optB88-vdW predicts that InGa7N8 (space group Cmm2, No. 35) (remark: doubtful: it includes the strain energy of another functional's geometry) has an energy of formation of -0.39 eV per atom.

PET-MAD-S 1.6 (machine-learned potential) gives Ca2AgIn (space group Amm2) an energy of formation of -0.41 eV per atom.

SevenNet-0 (machine-learned potential) predicts that Ag2Ga2SSe3 (space group P3m1, No. 156) (remark: doubtful: it includes the strain energy of another functional's geometry) has an energy of formation of -0.09 eV per atom.

GGA-PBE predicts that TaW2CN2 (space group Amm2, No. 38) has an energy of formation of -0.50 eV per atom.